{"compound": "surface-hydroxylated (0001) α-Al2O3 (areal density of bridging OH = 15.3 nm⁻²)", "system": "Zn atom (bonded to 3 O of the surface) of the adsorbed product of the step O-H* + O-ZnEt* → (O)2Zn* + C2H6 (earlier: ZnEt2 binds at O-H and loses Et as C2H6), adsorbed at an areal density of 0.73/nm²", "method": "PBEsol ΔSCF on r2SCAN+rVV10 geometries", "remark": "its lab check passed, but had no case like this; its calibration, in a metal, may not carry over; the product may have lower forms", "Zn 2p3/2 binding energy (referenced to the vacuum level of the adsorbate-free surface, calibrated to one measured line) [eV]": 1025.72}
{"compound": "fluorinated wurtzite ZnO(10-10) slab, 11.9 F per nm²", "system": "surface Zn atom (bonded to 2 F and O, and to N of the adsorbate; 0.2 Å below the adsorbate-free surface's top heavy atom) beside intact adsorbed aniline, adsorbed at an areal density of 0.75/nm²", "method": "r2SCAN ΔSCF on r2SCAN+rVV10 geometries", "remark": "its lab check passed, but had no case like this; the surface is metastable, as it has a lower form; its calibration, in a metal, may not carry over; a bond of the surface opens", "Zn 2p3/2 binding energy (referenced to the vacuum level of the adsorbate-free surface, calibrated to one measured line) [eV]": 1028.64}
{"compound": "a-InGaZnO4 with OH coverage of 6.9 nm⁻²", "system": "surface Zn atom (bonded to 4 O; 2.6 Å below the adsorbate-free surface's top heavy atom) beside reacted Zr(NEtMe)4 (turned into C12H33N4Zr (with H from the slab, on Ga and O)), adsorbed at an areal density of 0.43/nm²", "method": "PBEsol ΔSCF on r2SCAN+rVV10 geometries", "remark": "its lab check passed, but had no case like this; one small patch, and a learned potential made the glass; the surface is metastable, as it has a lower form; its calibration, in a metal, may not carry over; other products may be lower", "Zn 2p3/2 binding energy (referenced to the vacuum level of the adsorbate-free surface, calibrated to one measured line) [eV]": 1025.99}
{"compound": "bare zinc-blende ZnS(110)", "system": "surface Zn atom (bonded to 3 S, and to O of the adsorbate; 0.3 Å below the adsorbate-free surface's top heavy atom; one of 2 alike) beside intact adsorbed MoO2Cl2, adsorbed at an areal density of 0.82/nm²", "method": "HSE06 ΔSCF on r2SCAN+rVV10 geometries", "remark": "its lab check passed, but had no case like this; its calibration, in a metal, may not carry over", "Zn 2p3/2 binding energy (referenced to the vacuum level of the adsorbate-free surface, calibrated to one measured line) [eV]": 1027.23}
{"compound": "bare Ge(100), with buckled dimers (p(2×2))", "system": "Zn atom (bonded to 2 Ge of the surface) of the adsorbed product of the step ZnEt* → Zn* + Et* (earlier: ZnEt2 dissociates at its bond to Et), coverage 0.78 per nm²", "method": "HSE06 ΔSCF on r2SCAN+rVV10 geometries", "remark": "its lab check passed, but had no case like this; its calibration, in a metal, may not carry over; the product may have lower forms", "Zn 2p3/2 binding energy (referenced to the vacuum level of the adsorbate-free surface, calibrated to one measured line) [eV]": 1027.09}